Calculated properties

Within r2SCAN, Cu segregated at the Σ9 (114)[1-10] symmetric tilt grain boundary in fcc Ir (most favorable segregation site, 1 solute per 1.25 nm²) is found to have a smallest Cu-Ir spacing around the Cu solute of 2.57 Å, a q_Bader of the Cu solute of 0.36 e and a V_Vor(Cu solute) of 14.9 Å^3.